First-principles data

At the DFT-PBEsol level, a neutral Pt vacancy (VPt) in PtPdTe$_{2}$Se$_{2}$ (Pc, #7) (supercell size: 24 atoms) shows a theoretical E$_{LUMO}$ − E$_{HOMO}$ of 0.000 eV.
At the MACE-MPA-0 (machine-learned potential) level, B substituting for Be in BeSnPAs (Cc) (1 in 8) shows an energy of substitution of 1.2 eV.
According to DFT (LDA), ordered Sr$_{0.5}$Ca$_{0.5}$InAlTe$_{2}$Se$_{2}$ (P2, #3) (remark: doubtful: it includes the strain energy of another functional's geometry) has a ΔE$_{mix}$ vs. P422 SrCaIn$_{2}$Al$_{2}$Te$_{8}$ and P422 SrCaIn$_{2}$Al$_{2}$Se$_{8}$ of 19.59 meV/atom.
According to DFT-r2SCAN, a neutral P-on-Ga antisite defect (PGa) (site 5 of 8) in ordered GaP$_{0.375}$As$_{0.625}$ (R3m, #160) (48-atom supercell, elemental reference states) has an E$_{form}$ of 3.0 eV.
At the DFT-HSE06 level, a (10$\bar{1}$0) surface slab of CsBr (cesium bromide) (about 13 Å thick, with rubidium in place of the outermost cesium) shows a theoretical minimum direct band gap of 4.984 eV.
At the HISS level, the Fe$_{4}$Co$_{3}$PtNi$_{2}$(010) surface (Amm2, #38) (3.6 Å thick) (remark: doubtful: it includes the strain energy of another functional's geometry) shows a specific surface energy of 1.6 J m⁻².
According to DFT-r2SCAN, Zr$_{4}$PtGa (P4/mcc, #124) has a unit-cell edge length a of 6.700 angstrom, a c of 5.452 angstrom, a volumetric mass density of 8.546 g/cm³, a mean NN distance of 2.814 angstrom and a closest atom–atom distance of 2.726 angstrom.
According to DFT-PBEsol, the (11-20) surface of TiCoSn (P63/mmc) (8.8 Å film) has a D(E) averaged from about 0.2 eV below to about 0.2 eV above E$_{F}$ of 1.110 states/eV per atom.
According to MS-B86bl, a B-for-P substitution (BP) (next to 3 Mo and 3 W) in TaW$_{2}$MoP$_{4}$ (P3m1, #156) (1 of 16 replaced) has a D(E) averaged from about 0.4 eV below to about 0.4 eV above E$_{F}$ of 0.393 states/eV per atom.
According to DFT-PBEsol, neutral interstitial Ti (Ti$_\text{i}$) in CaPbTi$_{2}$O$_{6}$ (Amm2, #38) (supercell size: 40 atoms) has a largest displacement of a host atom of 0.549 angstrom.
At the EAM (force field) level, the (100) surface of Co2Cu5 (C2/m) (12.3 Å film) shows a specific surface energy of 1.8 J m⁻².
According to DFT-PBEsol, Ti6RhNi5 (C2/m) has an atomic volume of 13 Å^3/atom.
At the DFT-r2SCAN level, the NbMnAs(10$\bar{1}$0) surface (P$\bar{6}$2m, #189) (22.3 Å thick) (remark: not the ground state; doubtful) shows a specific surface energy of 1.4 J m⁻².
According to DFT (LDA), ZnWN2 (P63/mmc) has a theoretical band gap E$_{g}$ of 0.2 eV.
At the rigid-ion Morse (force field) level, Ca$_{2}$Ti$_{2}$SnO$_{8}$ (C2/m, #12) shows a K$_{0}$ of 125 GPa.
At the TASK level, the ordered FrBr$_{0.8}$I$_{0.2}$(100) surface (Immm, #71) (10.5 Å thick) (remark: doubtful: the result may have an error that comes from the set-up or the analysis) shows a theoretical band gap E$_{g}$ of 5.3 eV.
According to DFT-HSE06, a neutral Zr-on-Nb antisite defect (ZrNb) in ZrNb$_{2}$P (Cmcm, #63) (24-atom supercell, elemental reference states) (remark: doubtful: it includes the strain energy of another functional's geometry) has an E$_{form}$ of 0.2 eV.
At the BEEF-vdW level, the CoFe$_{2}$Se$_{4}$(010) surface (C2/m, #12) (3.5 Å thick) (remark: doubtful) shows a vacuum work function of 5.1 eV.
According to DFT-r2SCAN, a neutral P-on-Pd antisite (site 1 of 3) in MgPd3P (P-1) (30-atom cell, from the pure elements) has an E$_{form}$ of 1.5 eV.
At the DFT-PBEsol level, the PdCrO$_{4}$(110) surface (I4$_{1}$md, #109) (8.9 Å thick) shows a vacuum work function of 6.2 eV.
At the MACE-MPA-0 (machine-learned potential) level, the LaIr$_{2}$SnSb(100) surface (P4/nmm, #129) (8.8 Å thick) shows a specific surface energy of 0.9 J m⁻².
At the DFT-r2SCAN level, a neutral Ag-on-In antisite defect (AgIn) in Mg$_{9}$AgIn$_{2}$ (P4/mmm, #123) (supercell size: 48 atoms) shows a D(E) averaged from about 0.4 eV below to about 0.4 eV above E$_{F}$ of 0.383 states/eV per atom.
According to r2SCAN+D4, the (001) surface of Rb2SbF5 (Cmcm) (10.2 Å film) (remark: doubtful: it includes the strain energy of another functional's geometry) has a specific surface energy of 0.3 J m⁻².
At the PBEsol+DMFT level, RhPdNiAl (F$\bar{4}$3m, #216) shows a maximum PM-phase persistent d-shell moment of 0.728 μ_B and a maximum equal-time d-shell moment of 1.135 μ_B.